First-principles data

When subsurface H_i below the stepped Ir(211) surface (H: 1.4 at./nm², strongest-binding site ≤ 2.15 Å deep) is calculated with RPBE on rescaled rev-vdW-DF2 geometries (remark: the same calculation in rev-vdW-DF2 missed its lab check on pure metals), the reaction energy ΔE for 1/2 H₂(g) → absorbed H (ΔE < 0 exothermic) is 0.88 eV and the E − E(H on surface) is 1.51 eV.
When subsurface interstitial Cl under the Al/Sc-terminated Al3Sc(111) surface (1.1 Cl atoms/nm², most stable site 2.15 to 4.3 Å deep) is calculated with r2SCAN+rVV10 on rescaled rev-vdW-DF2 geometries (remark: the same calculation in rev-vdW-DF2 missed its lab check on pure metals; a host atom moved far off its site), the solution energy E_sol of Cl relative to HCl(g) − ½ H₂(g) (E_sol < 0 exothermic) is 3.76 eV and the E − E(Cl on surface) is 5.48 eV.
We ran r2SCAN+rVV10 on rescaled rev-vdW-DF2 geometries on subsurface interstitial O under the ferromagnetic Ni(111) surface (2.1 O nm⁻², minimum-energy site for 2.15 Å ≤ depth ≤ 4.3 Å) (remark: the same calculation in rev-vdW-DF2 missed its lab check on pure metals) and found that its absorption energy (O referenced to gas-phase H₂O − H₂, negative = exothermic) is 2.89 eV and its E − E(O on surface) is 3.01 eV.
We ran r2SCAN+rVV10 on rescaled rev-vdW-DF2 geometries on subsurface interstitial H under the Si-terminated TaSi2(10-12) surface (1.0 H atoms/nm², most stable site up to 2.15 Å deep) (remark: the same calculation in rev-vdW-DF2 missed its lab check on pure metals) and found that its reaction energy ΔE for 1/2 H₂(g) → absorbed H (ΔE < 0 exothermic) is 0.54 eV and its E − E(H on surface) is 0.95 eV.
When hydrogen interstitial in the subsurface region of W(110) (H: 1.8 at./nm², strongest-binding site ≤ 2.15 Å deep) is calculated with RPBE on rescaled rev-vdW-DF2 geometries (remark: the same calculation in rev-vdW-DF2 missed its lab check on pure metals), the reaction energy ΔE for 1/2 H₂(g) → absorbed H (ΔE < 0 exothermic) is 1.11 eV and the E − E(H on surface) is 1.72 eV.
We ran rev-vdW-DF2 on sulfur interstitial in the subsurface region of Al(111) (S: 2.0 at./nm², strongest-binding site ≤ 2.15 Å deep) (remark: this method missed its lab check on pure metals; a host atom moved far off its site) and found that its absorption energy (S referenced to gas-phase H₂S − H₂, negative = exothermic) is 0.13 eV and its E − E(S on surface) is 2.00 eV.
When interstitial O in the subsurface of Al-terminated RuAl(100) (1.4 O nm⁻², minimum-energy site for 2.15 Å ≤ depth ≤ 4.3 Å) is calculated with RPBE on rescaled rev-vdW-DF2 geometries (remark: the same calculation in rev-vdW-DF2 missed its lab check on pure metals), the absorption energy (O referenced to gas-phase H₂O − H₂, negative = exothermic) is 2.11 eV and the E − E(O on surface) is 2.98 eV.
We ran rev-vdW-DF2 on an interstitial Cl atom in the subsurface layers of the Ni/Si-terminated NiSi(111) slab (axes b < a < c, 1.3 Cl atoms/nm², most stable site 2.15 to 4.3 Å deep) (remark: this method missed its lab check on pure metals; a whole plane shifted sideways, so it may depend on the slab's size; metastable, as a structure with a displaced host atom lies over 1 eV lower) and found that its solution energy E_sol of Cl relative to HCl(g) − ½ H₂(g) (E_sol < 0 exothermic) is 5.28 eV and its E − E(Cl on surface) is 6.86 eV.
When fluorine interstitial in the subsurface region of Ru(0001) (1.7 F nm⁻², minimum-energy site for 2.15 Å ≤ depth ≤ 4.3 Å) is calculated with BEEF-vdW on rescaled rev-vdW-DF2 geometries (remark: the same calculation in rev-vdW-DF2 missed its lab check on pure metals), the solution energy E_sol of F relative to HF(g) − ½ H₂(g) (E_sol < 0 exothermic) is 5.93 eV and the E − E(F on surface) is 6.32 eV.
When subsurface interstitial N under the Cu(100) surface (1.7 N atoms/nm², most stable site 2.15 to 4.3 Å deep) is calculated with RPBE on rescaled rev-vdW-DF2 geometries (remark: the same calculation in rev-vdW-DF2 missed its lab check on pure metals), the incorporation energy of N with μ_N = E(NH₃) − 3/2 E(H₂) (gas-phase molecules, negative when exothermic) is 3.08 eV and the E − E(N on surface) is 1.30 eV.
We ran r2SCAN+rVV10 on rescaled rev-vdW-DF2 geometries on an interstitial H atom in the subsurface layers of the Co/Si-terminated CoSi₂(110) slab (1.2 H nm⁻², minimum-energy site for 2.15 Å ≤ depth ≤ 4.3 Å) (remark: the same calculation in rev-vdW-DF2 missed its lab check on pure metals) and found that its reaction energy ΔE for 1/2 H₂(g) → absorbed H (ΔE < 0 exothermic) is 0.80 eV and its E − E(H on surface) is 1.16 eV.
We ran r2SCAN+rVV10 on rescaled rev-vdW-DF2 geometries on hydrogen interstitial in the subsurface region of Mo(110) (1.8 H nm⁻², minimum-energy site for 2.15 Å ≤ depth ≤ 4.3 Å) (remark: the same calculation in rev-vdW-DF2 missed its lab check on pure metals) and found that its reaction energy ΔE for 1/2 H₂(g) → absorbed H (ΔE < 0 exothermic) is 0.58 eV and its E − E(H on surface) is 1.39 eV.
When Cl at a subsurface interstitial site of Si-terminated C54-TiSi₂(111) (axes a < b < c, 1.5 Cl atoms/nm², most stable site 2.15 to 4.3 Å deep) is calculated with RPBE on rescaled rev-vdW-DF2 geometries (remark: the same calculation in rev-vdW-DF2 missed its lab check on pure metals; the clean surface is partly reconstructed; metastable, as a structure with a displaced host atom lies over 1 eV lower), the solution energy E_sol of Cl relative to HCl(g) − ½ H₂(g) (E_sol < 0 exothermic) is 4.47 eV and the E − E(Cl on surface) is 5.09 eV.
We ran RPBE on rescaled rev-vdW-DF2 geometries on subsurface interstitial N under the Si-terminated hexagonal MoSi2(10-11) surface (N: 1.4 at./nm², strongest-binding site ≤ 2.15 Å deep) (remark: the same calculation in rev-vdW-DF2 missed its lab check on pure metals) and found that its incorporation energy of N with μ_N = E(NH₃) − 3/2 E(H₂) (gas-phase molecules, negative when exothermic) is 1.91 eV and its E − E(N on surface) is 1.20 eV.
We ran BEEF-vdW on rescaled rev-vdW-DF2 geometries on subsurface interstitial C under the Si-terminated PtSi(011) surface (axes b < a < c, 1.3 C atoms/nm², most stable site up to 2.37 Å deep) (remark: the same calculation in rev-vdW-DF2 missed its lab check on pure metals; a host atom moved far off its site) and found that its energy change on absorbing C from CH₄(g) and releasing 2 H₂(g) (negative if energetically favourable) is 4.10 eV and its E − E(C on surface) is 0.74 eV.
When subsurface interstitial H under the Ni-terminated δ-Ni2Si(100) surface (axes b < a < c, 1.9 H atoms/nm², most stable site up to 2.15 Å deep) is calculated with RPBE on rescaled rev-vdW-DF2 geometries (remark: the same calculation in rev-vdW-DF2 missed its lab check on pure metals; the clean slab may be magnetic), the reaction energy ΔE for 1/2 H₂(g) → absorbed H (ΔE < 0 exothermic) is 0.71 eV.
We ran RPBE on rescaled rev-vdW-DF2 geometries on interstitial B in the subsurface of Al-terminated Al₃Ta(110) (B: 1.4 at./nm², strongest-binding site ≤ 2.15 Å deep) (remark: the same calculation in rev-vdW-DF2 missed its lab check on pure metals) and found that its incorporation energy of B with μ_B = E(BH₃) − 3/2 E(H₂) (gas-phase molecules, negative when exothermic) is -0.02 eV and its E − E(B on surface) is -0.82 eV.
We ran r2SCAN+rVV10 on rescaled rev-vdW-DF2 geometries on subsurface interstitial C under the Nb(110) surface (1.6 C atoms/nm², most stable site up to 2.15 Å deep) (remark: the same calculation in rev-vdW-DF2 missed its lab check on pure metals) and found that its energy change on absorbing C from CH₄(g) and releasing 2 H₂(g) (negative if energetically favourable) is 0.23 eV and its E − E(C on surface) is -0.07 eV.
We ran RPBE on rescaled rev-vdW-DF2 geometries on interstitial N in the subsurface of Si-terminated IrSi(011) (axes b < a < c, 1.3 N atoms/nm², most stable site up to 2.15 Å deep) (remark: the same calculation in rev-vdW-DF2 missed its lab check on pure metals) and found that its incorporation energy of N with μ_N = E(NH₃) − 3/2 E(H₂) (gas-phase molecules, negative when exothermic) is 3.16 eV and its E − E(N on surface) is 1.29 eV.
When interstitial C in the subsurface of Si-terminated Mo₃Si(110) (1.5 C nm⁻², minimum-energy site for 2.15 Å ≤ depth ≤ 4.3 Å) is calculated with rev-vdW-DF2 (remark: this method missed its lab check on pure metals), the energy change on absorbing C from CH₄(g) and releasing 2 H₂(g) (negative if energetically favourable) is 3.78 eV and the E − E(C on surface) is 1.39 eV.
We ran rev-vdW-DF2 on boron interstitial in the subsurface region of Ta(110) (1.6 B nm⁻², minimum-energy site for 2.15 Å ≤ depth ≤ 4.3 Å) (remark: this method missed its lab check on pure metals) and found that its incorporation energy of B with μ_B = E(BH₃) − 3/2 E(H₂) (gas-phase molecules, negative when exothermic) is -0.96 eV and its E − E(B on surface) is 0.11 eV.